Computed values

r²SCAN gives H18 Mg8 Os3 Si1 (No. 221) a density ρ of 4.75 g/cm3, an energy relative to competing phases of 5 meV per atom and a cohesion energy of 3.20 eV per atom.
r²SCAN predicts that the (1 0 0) surface of Ba1 Cu1 N1 (No. 131) has a surface energy per unit area of 0.69 J/m^2.
r²SCAN+rVV10 predicts that Ag1 Cs1 (No. 166) has a density ρ of 3.98 g/cm3, a cohesion energy of 1.90 eV per atom and a DOS at the Fermi level of 0.247 per eV per atom.
r²SCAN predicts that F2 O6 S2 Zn1 (No. 82) has a calculated E_gap of 5.68 eV.